LAK on r²SCAN geometries predicts that an In atom (bonded to 7 O; to 6 O without the defect; 2.68 Å from the defect) at interstitial H (charge -1; as a hydroxyl; nearest metals Zn at 2.2 Å, Zn at 2.4 Å, Zn at 2.5 Å, In at 2.7 Å and In at 2.7 Å) in a-In-Zn-O (cation ratio In:Zn = 1:2) (remark: such values missed their lab check, which had only other elements; a learned potential made the glass; metals trap two of the electrons, and in HSE06 such forms are almost never as stable as charge +1; includes a lasting rearrangement of the glass) has a ¹¹⁵In C_Q of -144 MHz.
r²SCAN gives an In atom (bonded to 5 O at 2.07 to 2.22 Å) in amorphous In-Zn oxide (In:Zn = 2:1) (defect-free, quenched sample 5) (remark: such values missed their lab check, which had only other elements; a learned potential made the glass; the sign means little, as η is near 1) a ¹¹⁵In C_Q of 106 MHz and a ηQ of 0.97.
r²SCAN gives an In atom (bonded to 6 O at 2.13 to 2.35 Å) (the lower in coupling of 2 such) in In-Ga-Zn oxide (amorphous, 4:1:1 metal atomic ratio) (melt-quench model no. 5, without defects) (remark: such values missed their lab check, which had only other elements; a learned potential made the glass; the sign means little, as η is near 1) a ¹¹⁵In C_Q of 193 MHz and a ηQ of 0.97.
HSE06 on r²SCAN geometries predicts that an In atom (bonded to 5 O; 3.44 Å from the defect) at an O vacancy (charge +2; the missing O was bonded to 3 In; nearest metals In at 2.5 Å, In at 2.6 Å, In at 2.6 Å, In at 3.4 Å and In at 3.4 Å) in a-In-Zn-O (cation ratio In:Zn = 5:1) (remark: such values missed their lab check, which had only other elements; a learned potential made the glass) has a ¹¹⁵In C_Q of -306 MHz.
HSE06 on r²SCAN geometries gives an In atom (bonded to 6 O at 2.07 to 2.50 Å) in amorphous In-Ga-Zn oxide (In:Ga:Zn = 1:2:1) (defect-free, quenched sample 6) (remark: such values missed their lab check, which had only other elements; a learned potential made the glass) a ¹¹⁵In C_Q of 399 MHz.
LAK on r²SCAN geometries predicts that an In atom (bonded to 5 O; 3.70 Å from the defect) at interstitial H (charge -1; as H on metal; nearest metals Zn at 1.6 Å, In at 1.9 Å, In at 2.3 Å, Zn at 3.0 Å and Zn at 3.5 Å) in In-Ga-Zn oxide (amorphous, 3:1:1 metal atomic ratio) (remark: such values missed their lab check, which had only other elements; a learned potential made the glass; usually not the lowest form at this charge) has a ¹¹⁵In C_Q of 287 MHz.
HSE06 on r²SCAN geometries gives an In atom (bonded to 4 O; to 5 O without the defect; 3.90 Å from the defect) at an O vacancy (charge 0; the missing O was bonded to 1 In, 1 Ga and 2 Zn; nearest metals Ga at 1.3 Å, Zn at 1.8 Å, Zn at 1.9 Å, In at 2.4 Å and In at 3.3 Å) in In-Ga-Zn oxide (amorphous, 2:3:1 metal atomic ratio) (remark: such values missed their lab check, which had only other elements; a learned potential made the glass) a ¹¹⁵In C_Q of 702 MHz.
r²SCAN predicts that an In atom (bonded to 4 O; to 6 O without the defect; 2.69 Å from the defect) at an O vacancy (charge +2; the missing O was bonded to 3 In and 1 Zn; nearest metals In at 2.1 Å, In at 2.4 Å, In at 2.7 Å, Zn at 2.8 Å and Zn at 3.4 Å) in In-Ga-Zn oxide (amorphous, 2:1:3 metal atomic ratio) (remark: such values missed their lab check, which had only other elements; a learned potential made the glass; includes a lasting rearrangement of the glass) has a ¹¹⁵In C_Q of -230 MHz and a ηQ of 0.08.
HSE06 on r²SCAN geometries predicts that an In atom (bonded to 5 O; 2.44 Å from the defect) at an O vacancy with one H 3.7 Å away (charge -1; as H on metal; the missing O was bonded to 1 In and 2 Ga; the metals nearest to the vacant site are In at 1.5 Å, In at 2.0 Å, In at 2.4 Å, In at 3.3 Å and Ga at 3.3 Å) in amorphous In-Ga oxide (In:Ga = 1:1) (remark: such values missed their lab check, which had only other elements; a learned potential made the glass; it may ionize in a larger cell; metals trap two of the electrons, and in HSE06 such forms are almost never as stable as charge +1) has a ¹¹⁵In C_Q of 384 MHz.
r²SCAN predicts that an In atom (bonded to 5 O; 3.84 Å from the defect) at interstitial H (charge -1; as H on metal; nearest metals In at 1.7 Å, In at 2.2 Å, In at 2.6 Å, In at 2.8 Å and In at 2.9 Å) in glassy In2O3 (remark: such values missed their lab check, which had only other elements; a learned potential made the glass; usually not the lowest form at this charge) has a ¹¹⁵In C_Q of 260 MHz and a ηQ of 0.82.
HSE06 on r²SCAN geometries predicts that an In atom (bonded to 5 O at 2.05 to 2.28 Å) in amorphous In-Ga oxide (In:Ga = 1:2) (defect-free, quenched sample 3) (remark: such values missed their lab check, which had only other elements; a learned potential made the glass) has a ¹¹⁵In C_Q of -302 MHz.
HSE06 on r²SCAN geometries predicts that an In atom (bonded to 5 O; 3.36 Å from the defect) at interstitial H (charge -1; as a hydroxyl; nearest metals Zn at 2.5 Å, In at 2.7 Å, In at 2.8 Å, In at 3.0 Å and Zn at 3.1 Å) in In-Ga-Zn oxide (amorphous, 2:1:2 metal atomic ratio) (remark: such values missed their lab check, which had only other elements; a learned potential made the glass; metals trap two of the electrons, and in HSE06 such forms are almost never as stable as charge +1; includes a lasting rearrangement of the glass) has a ¹¹⁵In C_Q of -73 MHz.
r²SCAN gives an In atom (bonded to 6 O; 3.45 Å from the defect) at an O vacancy (charge +2; the missing O was bonded to 3 In and 1 Zn; nearest metals Zn at 1.8 Å, In at 2.5 Å, In at 2.7 Å, In at 2.7 Å and Zn at 3.0 Å) in a-In-Zn-O (cation ratio In:Zn = 1:1) (remark: such values missed their lab check, which had only other elements; a learned potential made the glass; includes a lasting rearrangement of the glass) a ¹¹⁵In C_Q of -268 MHz and a ηQ of 0.71.
r²SCAN gives an In atom (bonded to 6 O at 2.03 to 2.28 Å) in a-In-Ga-O (cation ratio In:Ga = 2:1) (melt-quench model no. 8, without defects) (remark: such values missed their lab check, which had only other elements; a learned potential made the glass) a ¹¹⁵In C_Q of -241 MHz and a ηQ of 0.62.
r²SCAN predicts that an In atom (neighbours O at 2.12, 2.14, 2.15, 2.18, 2.30 and 2.33 Å; nearest metal Zn at 2.93 Å; 3.96 Å from the defect) at an O vacancy (charge +2; the missing O was bonded to 4 In; nearest metals In at 2.1 Å, In at 2.2 Å, In at 2.5 Å, In at 2.7 Å and In at 3.0 Å) in In-Ga-Zn oxide (amorphous, 10:1:1 metal atomic ratio) (remark: such values missed their lab check, which had only other elements; a learned potential made the glass; includes a lasting rearrangement of the glass; the sign means little, as η is near 1) has a ¹¹⁵In C_Q of -63 MHz and a ηQ of 0.94.
r²SCAN gives an In atom (bonded to 4 O; 2.73 Å from the defect) at interstitial H (charge +1; as a hydroxyl; nearest metals Ga at 2.4 Å, In at 2.6 Å, In at 2.7 Å, In at 2.9 Å and In at 3.1 Å) in a-In-Ga-O (cation ratio In:Ga = 3:1) (remark: such values missed their lab check, which had only other elements; a learned potential made the glass) a ¹¹⁵In C_Q of 221 MHz and a ηQ of 0.67.